First-principles data

compound & case & functional & remark & quadrupole coupling C_Q of ¹⁷O [MHz] & field-gradient asymmetry η \\
\hline
amorphous InGaZnO$_4$ with a low mass density of 4.75 g cm⁻³ & O atom (bonded to 1 In, 1 Ga and 2 Zn; 3.78 Å from the defect) at an O vacancy holding one H (charge -1; as H on metal; the missing O was bonded to 2 In, 1 Ga and 1 Zn; nearest metals Zn at 2.1 Å, Ga at 2.2 Å, In at 2.6 Å, Ga at 3.2 Å and In at 3.2 Å) & r2SCAN & such values missed their lab check; a learned potential made the glass; it may ionize in a larger cell; metals trap two of the electrons, and in HSE06 such forms are almost never as stable as charge +1; includes a lasting rearrangement of the glass & -3.33 & 0.15 \\